We ran rigid-ion Morse (force field) on Ba2SnTiO6 (P4/mmm) (-1% biaxial strain in the (110) plane) and found that its energy relative to the unstrained cell is 2.806 meV/atom and its mean in-plane stress, positive in tension is -3.397 GPa.
When Ni3Fe (No. 139) (uniaxially strained by +1.5% along [110]) is calculated with MACE-MPA-0 (machine-learned potential), the energy relative to the unstrained cell is 2.002 meV/atom and the uniaxial stress, positive in tension is 3.717 GPa.
We ran rVV10 on NaNbS2 (No. 194) ((0001) in-plane biaxial strain of -2.25%) and found that its energy relative to the unstrained cell is 11.29 meV/atom and its mean in-plane stress, positive in tension is -4.505 GPa.
We ran DFT (r2SCAN) on La2YAl3O9 (P4/mmm) (+1.5% biaxial strain in the (001) plane, other dimensions held) and found that its energy relative to the unstrained cell is 7.277 meV/atom and its mean in-plane stress, positive in tension is 7.069 GPa.
When CsCdI2Br (Pmmm) (+2.4% uniaxial strain along [010], other dimensions held) is calculated with DFT (LDA), the energy relative to the unstrained cell is 3.600 meV/atom and the uniaxial stress, positive in tension is 1.260 GPa.
When double perovskite Ba2CoWO6 (+1.5% biaxial strain in (001), no Poisson relaxation) is calculated with PET-OMat-S (machine-learned potential), the energy relative to the unstrained cell is 4.715 meV/atom and the mean in-plane stress, positive in tension is 3.504 GPa.
When Ba2PbHf3O9 (No. 123) ((110) in-plane biaxial strain of +0.75%) is calculated with DFT (PBE), the energy relative to the unstrained cell is 1.455 meV/atom and the mean in-plane stress, positive in tension is 2.310 GPa.
We ran CHGNet 0.3.0 (machine-learned potential) on tricalcium tungstate (Ca3WO6) (No. 148) ((0001) in-plane biaxial strain of -1%) and found that its energy relative to the unstrained cell is 1.112 meV/atom and its mean in-plane stress, positive in tension is -1.217 GPa.
When ordered Sn0.5Si0.5O2 (No. 20) (+2% biaxial strain in (001), no Poisson relaxation) is calculated with DFT (PBEsol), the energy relative to the unstrained cell is 0.362 meV/atom and the mean in-plane stress, positive in tension is 0.436 GPa.
When GaAl5As6 (Cm) (+2% uniaxial strain along [100], other dimensions held) is calculated with DFT (PBE), the energy relative to the unstrained cell is 3.507 meV/atom and the uniaxial stress, positive in tension is 2.377 GPa.
We ran DFT (PBEsol) on AgCuO (No. 67) (ε = +2% along [001], all other strain components zero) and found that its energy relative to the unstrained cell is 1.022 meV/atom and its uniaxial stress, positive in tension is 1.401 GPa.
We ran SevenNet-l3i5 (machine-learned potential) on HfNb2VO8 (No. 65) (ε = +1.6% along [001], all other strain components zero) and found that its energy relative to the unstrained cell is 3.443 meV/atom and its uniaxial stress, positive in tension is 5.650 GPa.
When alpha-LiAlO2 (R-3m) (+1% biaxial strain in the (0001) plane) is calculated with WC, the energy relative to the unstrained cell is 2.402 meV/atom and the mean in-plane stress, positive in tension is 4.563 GPa.
We ran DFT (PBEsol) on ordered InGa0.5Al0.5O3 (No. 8) ((001) in-plane biaxial strain of -2%) and found that its energy relative to the unstrained cell is 6.945 meV/atom and its mean in-plane stress, positive in tension is -4.472 GPa.
We ran PET-OMAD-S (machine-learned potential) on a sheet of tungsten ditelluride (WTe2) (biaxially strained in plane by +1%) and found that its energy relative to the unstrained cell is 2.109 meV/atom and its mean in-plane stress, positive in tension is 0.918 N/m.
When PdNi3Si4 (No. 6) ((001) in-plane biaxial strain of +0.75%) is calculated with GFN1-xTB (tight binding) (remark: doubtful: it relaxed to a cell whose proportions differ from the given one's by over 8%), the energy relative to the unstrained cell is 0.433 meV/atom and the mean in-plane stress, positive in tension is 0.888 GPa.
We ran PET-OMAD-S (machine-learned potential) on WO3 (Pm-3m) (+1% biaxial strain in the (001) plane) and found that its energy relative to the unstrained cell is 5.417 meV/atom and its mean in-plane stress, positive in tension is 6.127 GPa.
We ran DFT (PBEsol) on In3NP2 (No. 6) ((001) in-plane biaxial strain of -1.6%) and found that its energy relative to the unstrained cell is 5.781 meV/atom and its mean in-plane stress, positive in tension is -2.627 GPa.
We ran Buckingham (force field) on titanium dioxide(B) ((010) in-plane biaxial strain of +1.2%) and found that its energy relative to the unstrained cell is 3.960 meV/atom and its mean in-plane stress, positive in tension is 4.326 GPa.
We ran PET-MAD-S 1.6+D3(BJ) (machine-learned potential) on BaSrHfTiO6 (Pmmm) (+1% biaxial strain in the (001) plane) and found that its energy relative to the unstrained cell is 2.845 meV/atom and its mean in-plane stress, positive in tension is 3.394 GPa.
We ran CHGNet 0.3.0 (machine-learned potential) on a sheet of Ba3SnO4 (uniaxially strained by +2% along a shortest lattice vector) (remark: doubtful: it relaxed to a cell whose proportions differ from the given one's by over 8%) and found that its energy relative to the unstrained cell is 1.052 meV/atom and its uniaxial stress, positive in tension is 0.252 N/m.
When ordered Si0.5Ge0.5C7 (No. 44) ((100) in-plane biaxial strain of -0.75%) is calculated with DFT (PBE), the energy relative to the unstrained cell is 2.172 meV/atom and the mean in-plane stress, positive in tension is -6.380 GPa.
We ran MACE-MPA-0 (machine-learned potential) on Co3NiSi8 (No. 65) (uniaxially strained by +2% along [010]) and found that its energy relative to the unstrained cell is 1.700 meV/atom and its uniaxial stress, positive in tension is 2.092 GPa.
When HfNiSi (No. 216) ((001) in-plane biaxial strain of -3%) is calculated with SevenNet-0 (machine-learned potential), the energy relative to the unstrained cell is 21.77 meV/atom and the mean in-plane stress, positive in tension is -7.370 GPa.
We ran GFN1-xTB (tight binding) on CoNiSi4 (No. 166) (ε = +1.5% along [0001], all other strain components zero) and found that its energy relative to the unstrained cell is 1.829 meV/atom and its uniaxial stress, positive in tension is 2.462 GPa.
When CoAsO3 (No. 161) ((0001) in-plane biaxial strain of +1%) is calculated with MACE-MPA-0 (machine-learned potential) (remark: doubtful: it relaxed to a cell whose proportions differ from the given one's by over 8%), the energy relative to the unstrained cell is 1.600 meV/atom and the mean in-plane stress, positive in tension is 1.810 GPa.
When Mn2FePd3 (No. 65) ([100]–[001] shear strain: +5.4%) is calculated with SevenNet-0 (machine-learned potential) (remark: doubtful: it relaxed to a cell whose proportions differ from the given one's by over 8%), the energy relative to the unstrained cell is 12.71 meV/atom and the shear stress is 5.846 GPa.
When ordered SnS1.25Se0.75 (No. 8) ((001) in-plane biaxial strain of -2.4%) is calculated with SevenNet-0 (machine-learned potential), the energy relative to the unstrained cell is 6.576 meV/atom and the mean in-plane stress, positive in tension is -1.798 GPa.
We ran PET-OMAD-S (machine-learned potential) on B1 lead selenide ((111) in-plane biaxial strain of +2%) and found that its energy relative to the unstrained cell is 3.333 meV/atom and its mean in-plane stress, positive in tension is 0.932 GPa.
We ran DFT (PBEsol) on Sc5InN6 (No. 12) ((100) in-plane biaxial strain of -1%) and found that its energy relative to the unstrained cell is 3.439 meV/atom and its mean in-plane stress, positive in tension is -4.675 GPa.
We ran DFT (PBEsol) on Sr2ZrTiO6 (Fm-3m) (+1% biaxial strain in the (111) plane) and found that its energy relative to the unstrained cell is 2.336 meV/atom and its mean in-plane stress, positive in tension is 3.083 GPa.
When WTiCN (No. 164) ((0001) in-plane biaxial strain of -0.75%) is calculated with DFT (r2SCAN) (remark: doubtful: it includes the strain energy of another functional's geometry), the energy relative to the unstrained cell is 6.783 meV/atom.